Formula	System	Functional	Remark	Result
(100) 180° DW in polar Pca21-phase HfO₂	with the tetragonal pattern kept and the polar layers shifted by half a cell, strained across the polar axis by -1.5% along a and 0% along b	r²SCAN+rVV10	not checked against measurements	γDW 527.3 mJ/m²; coherent domain-wall motion barrier per step, with O kept in its cation tetrahedron 10.6 mJ/m²; critical field for rigid domain-wall motion at 0 K with oxygen remaining in its cation tetrahedron 1.2 MV/cm; polarization step across the wall, oxygen staying in its cation tetrahedron 112.6 μC cm⁻²; dilatation normal to the domain wall 9 pm
(31-40)-plane 180° domain wall of wz-AlN	an IDB* with a kink every 3½ cells, whose step moves those kinks, at +1% biaxial strain across the polar axis	HSE06 on r²SCAN+rVV10 geometries	not checked against measurements	γDW 262.8 mJ/m²; energy barrier for domain-wall motion by one step, per unit area 130.9 mJ/m²
(010) 180° DW in polar Pca21-phase ZrO₂	with the tetragonal pattern kept and the polar layers in register	LDA on r²SCAN+rVV10 geometries	not checked against measurements	γDW 363.1 mJ/m²; DW motion barrier, whole wall one step, O crossing the cation plane 477.3 mJ/m²
the 180° domain wall on (010) in polar orthorhombic (Pca21) Hf0.5Zr0.5O2	with the tetragonal pattern kept and the polar layers shifted by half a cell, cations ordered in planes that alternate along c, at +1% biaxial strain across the polar axis	r²SCAN+rVV10	not checked against measurements	γDW 309.1 mJ/m²; coherent domain-wall motion barrier per step, with O kept in its cation tetrahedron 55.4 mJ/m²; critical field for rigid domain-wall motion at 0 K with oxygen remaining in its cation tetrahedron 3.1 MV/cm; polarization step across the wall, oxygen staying in its cation tetrahedron 100.6 μC cm⁻²; dilatation normal to the domain wall 8 pm